Calculated properties

DD-PBE0 on HSE06 geometries gives Si on Zr's site next to Sr on Zr's site in monoclinic ZrO2 in P21/c (charge -1, spin 1/2, about C1 symmetry, nucleus: O with 1 Si at 1.69 Å, 1 Zr at 2.18 Å and 1 Sr at 2.56 Å, 2.11 Å from the atom with the most spin) (remark: this charge is never the stable one) a ¹⁷O hyperfine coupling (A_xx + A_yy + A_zz)/3 of -81.4 MHz, a ¹⁷O dipolar hyperfine coupling T (A∥ = a_iso + 2T) of -50.8 MHz, an e²qQ/h for ¹⁷O of 5.55 MHz and a spin density integrated over the atom's Voronoi cell of 0.303 electrons.

r²SCAN predicts that an In atom (bonded to 5 O; 2.65 Å from the defect) at an O vacancy holding one H (charge -1; as H on metal; the missing O was bonded to 3 In and 1 Zn; nearest metals Zn at 1.7 Å, In at 1.9 Å, In at 2.7 Å, Zn at 3.1 Å and In at 3.2 Å) in amorphous oxide with a metal composition of In:Ga:Zn = 5:1:6 (remark: such values missed their lab check, which had only other elements; a learned potential made the glass; metals trap two of the electrons, and in HSE06 such forms are almost never as stable as charge +1) has a nuclear quadrupole interaction constant C_Q(¹¹⁵In) of -117 MHz and an EFG asymmetry parameter η of 0.67.

ωB97X-D3(BJ) gives the pre-reaction complex of the gas-phase protolysis Zr(NH₂)₂F₂ + NH₃ → Zr(NH₂)₃F + HF (calculated as a singlet) a Zr–F separation for the bond that undergoes scission in the reaction of 1.95 Å, a Mayer bond order of the Zr–F bond broken in the reaction of 0.84, a H–N separation for the bond that undergoes scission in the reaction of 1.02 Å, a Mayer bond order of the H–N bond broken in the reaction of 0.97, a Zr–N separation for the bond created by the reaction of 2.48 Å and a Mayer bond order of the new Zr–N bond made by the reaction of 0.26.

r²SCAN gives O_i near the a-SiO₂/a-InGaZnO₄ interface (6.2 Å into the amorphous SiO2 from interface 2, bonded to 1 O + 1 Si at charge 0) (remark: one site in one model; shallow levels aren't counted) a Fermi-level-independent charge state in the band gap of amorphous InGaZnO₄ of 0.00 e.

rev-vdW-DF2 predicts that SiH3N(C(CH3)(NCH(CH3)2))(CH(CH3)2) adsorbed on Ni/Si-terminated NiSi(010) (axes b < a < c) (remark: a lower, chelated state may have been missed) has a ΔZPVE on adsorption of -0.02 eV, a Bader net charge Q_ads of -1.13 e, a ΔΦ upon adsorption (1 adsorbate per 1.73 nm²) of -0.76 eV and a highest-frequency harmonic mode of the adsorbate of 3033 1/cm.

GGA-PBEsol gives a single Co adatom on Ru(0001) with Ag in a quarter of its top layer (remark: the same calculation in r2SCAN+rVV10 missed its lab check on metal adatoms; the added element's arrangement is assumed) an energy of adsorption from the free atom (negative for stable adsorption) of -5.008 eV.

HSE06 (partly with r²SCAN force constants) + T-matrix and Boltzmann transport gives the point defect Znᵢ in beta-Si₃N₄ (defect charge q = 0, n_def = 1 × 10^20 cm^-3, orientation-averaged) (remark: the same calculation in r2SCAN missed its lab check; this method makes the pure crystal's conductivity far too high; rough, as an atom is too loosely held to be harmonic) an added lattice thermal resistivity Δ(1/κ_L) at 300 K of 3.7 m K/kW.

LAK ΔSCF on r²SCAN geometries gives a Hf atom (bonded to 6 O at 2.01 to 2.20 Å and 1 H at 2.30 Å; bonded to the added H; 3.0 Å into the orthorhombic Hf0.5Zr0.5O2 from the electrode's outer plane that the polarization points away from) at interstitial H (0.9 Å outside the electrode's outer plane that the polarization points away from) in a stack of orthorhombic Hf₀.₅Zr₀.₅O₂ MIM structure (W(001) electrodes, O excess of 6.0 atoms/nm²) (remark: atoms' shifts narrowly missed their lab check; one small model of the interface; the stack has a lower, rebuilt form; the oxide's binding energies are probably too high) a ΔBE (Hf 4f, Fermi-referenced solid minus vacuum-referenced HfF₄ gas) of -8.48 eV.

rev-vdW-DF2 with HSE06 band edges predicts that Cd on Sr's site in Aurivillius-phase SrBi2Ta2O9 in Cmc21 (with the pure elements as reservoirs) (remark: not checked against measurements) has a defect formation energy with E_F halfway between the VBM and CBM of 5.03 eV and a favored charge state for the Fermi level at the gap center of 0.00 e.

DD-RSH-CAM + a hydrogenic model with r²SCAN's band mass gives the point defect Zn_{Al} in cubic ordered Ga₀.₇₅Al₀.₂₅P in P-43m, no. 215 (chemically ordered alloy) (remark: this method missed its lab check) a transition level ε(0/-1) measured from the VBM of 0.08 eV and a transition level ε(0/-1) measured down from the CBM of 2.30 eV.

DD-RSH-CAM gives the point defect W_{Al} in alpha-AlF₃ in R-3c, no. 167 (remark: spin-orbit coupling matters here, and is left out; less sure for a partly filled d or f shell; a charge may not be stable; an unsure finite-size correction; the host's gap may be too wide) a transition level ε(-4/-5) measured down from the CBM of 0.07 eV.

a mean-field microkinetic model on r²SCAN+rVV10//rev-vdW-DF2 (worse than guessing on published processes) gives thermal ALD of Ni₂Si on Ni-terminated δ-Ni₂Si(100) (axis lengths b < a < c) by sequential exposure to NiCp(NO) and SiH₄ (doses: 10 Pa for 2 s then 100 Pa for 10 s, with 5 s purges) (remark: this model missed its lab check; the precursor already loosens a ligand as it lands; the model has no sink for the precursor's carbon, so any that stays limits growth; saturation is unsure, as dense layers rebuild the surface; self-limited growth, off the film's composition) a net Ni growth per cycle at 200 °C of 6.2 atoms/nm² and a net Si growth per cycle at 200 °C of 12 atoms/nm².

PBE0-D3(BJ)//ωB97X-D3(BJ) gives the gas-phase ion-pair formation e⁻ + BMe3(thf) → BMe2(thf)⁺ + CH3⁻ + e⁻ (thf: tetrahydrofuran) (remark: not checked against measurements) a thermochemical onset at 0 K of 8.04 eV.

r²SCAN on HSE06 geometries gives Y on Al's site next to interstitial O in alpha-Al2O3 in R-3c (charge +1, spin 1/2, about C1 symmetry, nucleus: O with 1 O at 1.32 Å, 1 Al at 1.79 Å and 1 Y at 2.45 Å, part of the defect and with the most spin) an e²qQ/h for ¹⁷O of 14.4 MHz and a spin density integrated over the atom's Voronoi cell of 0.446 electrons.

r²SCAN gives an In atom (bonded to 5 O at 2.06 to 2.18 Å) in amorphous In-Ga oxide (In:Ga = 1:1) (defect-free, quenched sample 6) (remark: such values missed their lab check, which had only other elements; a learned potential made the glass) a nuclear quadrupole interaction constant C_Q(¹¹⁵In) of 422 MHz and an EFG asymmetry parameter η of 0.16.

r²SCAN gives a perfect crystal of C11b MoSi2 (T = 0 K, uniaxial strain along the (112) normal, lateral lattice fixed and shear held at zero, smallest cell, slip excluded) (remark: not checked against measurements) a σ_ideal (peak normal tensile stress) of 36.9 GPa.

LAK on r²SCAN geometries gives an O atom (neighbours Ga at 1.86 Å (which has 4 O), In at 2.12 Å (6 O), In at 2.14 Å (5 O); 2.58 Å from the defect) at interstitial H (charge -1; as H on metal; nearest metals In at 1.8 Å, In at 1.8 Å, Ga at 3.0 Å, Ga at 3.1 Å and In at 3.3 Å) in amorphous oxide of In and Ga in the atomic ratio 2:1 (remark: such values missed their lab check; a learned potential made the glass; usually not the lowest form at this charge) a ¹⁷O C_Q of 4.04 MHz and an EFG asymmetry parameter η of 0.10.

PW6B95-D3(BJ)//ωB97X-D3(BJ) gives the gas-phase ligand exchange Sn(CH3)4 + Si2H6 → SnH(CH3)3 + CH3SiH2SiH3 (remark: not checked against measurements) an enthalpy of reaction at 298 K of -14.8 kJ mol⁻¹.

LAK on r²SCAN geometries predicts that an In atom (bonded to 5 O; 3.67 Å from the defect) at an O vacancy holding one H (charge +1; as H on metal; the missing O was bonded to 1 In and 2 Ga; nearest metals Ga at 1.9 Å, Ga at 2.2 Å, In at 2.8 Å, In at 3.4 Å and In at 3.5 Å) in amorphous oxide with a metal composition of In:Ga:Zn = 3:1:1 (remark: such values missed their lab check, which had only other elements; a learned potential made the glass) has a nuclear quadrupole interaction constant C_Q(¹¹⁵In) of 65 MHz.

r²SCAN gives a missing In atom near the Al₂O₃/InP(001) interface, In-terminated on the InP side (3.5 Å into the InP from interface 1, the upper cation-terminated (001) face of InP against Al₂O₃, site bonded to 4 P) (remark: one site in one model; one charge is only metastable; the defect moves or rebonds away from this site; the same calculation in HSE06 missed its lab check) a +1/0 CTL relative to the InP VBM of 1.07 eV and a 0/-3 CTL relative to the InP VBM of 1.15 eV.

RPBE predicts that P_Mo substitution at the coincidence-site-lattice interface between tetragonal MoSi₂(110) and β-Si₃N₄(0001) (area per solute 0.53 nm², supercell with 3:1 surface cells, rotation angle 29.9°, in-plane strains in Si₃N₄ of 3.1% and 2.8%) (remark: the same calculation in r2SCAN missed its lab check; an idealized interface, with no sites tried inside the Si3N4; the fracture surfaces are metastable) has a free-surface minus interface segregation energy per solute atom (Rice-Wang, negative = embrittling), with the solute on the MoSi₂ fracture surface of -0.01 eV.

r²SCAN+rVV10 predicts that the etch step COF2(g) → COF (on 1 O) + F (on 1 Ge) (COF2 breaking its C-F bond) on bare rutile GeO2(110) (1.07 nm² cell) (remark: sensitive to the slab's thickness; charges from the smooth valence density) has a net Bader charge on the atoms originating from the gas at the transition state of -0.11 e and a q_Bader summed over the atoms from the gas (adsorbed product state) of -0.14 e.

RPBE//rev-vdW-DF2 predicts that Al(N(CH3)2)2Cp adsorbed on Al-terminated D023-ZrAl3(110) (remark: the same calculation in rev-vdW-DF2 missed its lab check on binding energies) has an adsorption free energy in the harmonic approximation at 200 °C and 10 Pa of 0.60 eV, an adsorption free energy in the harmonic approximation at 300 °C and 10 Pa of 0.94 eV and an adsorption free energy in the harmonic approximation at 400 °C and 10 Pa of 1.28 eV.

transition-state theory with Eckart tunneling on PBE0-D3(BJ)//ωB97X-D3(BJ) predicts that the gas-phase oxygen transfer Cu(acac) + N2O → CuO(acac) + N2 (acac: acetylacetonate) (remark: the same calculation in ωB97M-V missed its lab check on rates; needs a change of spin, so may be far slower; a path in another spin may be far faster; a far lower saddle may exist) has a log10 of the high-pressure-limit rate constant (cm³ molecule⁻¹ s⁻¹) for the triplet pathway at 100 °C of -28.0, a log10 of the high-pressure-limit rate constant (cm³ molecule⁻¹ s⁻¹) for the triplet pathway at 200 °C of -24.9, a log10 of the high-pressure-limit rate constant (cm³ molecule⁻¹ s⁻¹) for the triplet pathway at 300 °C of -22.8 and a log10 of the high-pressure-limit rate constant (cm³ molecule⁻¹ s⁻¹) for the triplet pathway at 400 °C of -21.4.